Simulation summary

alpha-quartz silicon dioxide [#154], B_Si–S_O pair, charge +2, spin 1/2, about C1 symmetry, nucleus: O with 1 B at 1.33 Å and 1 Si at 1.65 Å, 2.96 Å from the atom with the most spin / PBEsol on HSE06 geometries / ¹⁷O isotropic hyperfine coupling constant -7.19 MHz / anisotropic ¹⁷O hyperfine coupling constant b (A∥ = a + 2b) -3.48 MHz / CQ(¹⁷O) -5.72 MHz / net unpaired spin inside the atomic Voronoi polyhedron 0.026 electrons
the aqueous cleavage of the Si-N bond of Si(NH2)(OH)2-NHSiH3 (a cluster model of silicon nitride) by HO2⁻ (keeping its O-O bond), 3 further explicit waters, etchant at 1 mol/L, associative path / r2SCAN-D4/SMD//B3LYP-D4 (remark: this method missed its lab check) / complexation free energy at 25 °C (reactant complex minus separated reactants) -8.5 kJ/mol / G_rel of the 1st TS (forming Si–O bond, 25 °C, zero at separated reactants) 27.0 kJ/mol / G(first intermediate, adduct) − G(separated reactants) at 25 °C 10.2 kJ/mol / Gibbs free energy of the second transition state (H transfer) relative to the separated reactants at 25 °C 24.5 kJ/mol / G(INT2, adduct) − G(separated reactants) at 25 °C 21.4 kJ/mol / G(TS3, Si-N breaking) − ΣG(isolated reactants) at 25 °C 23.6 kJ/mol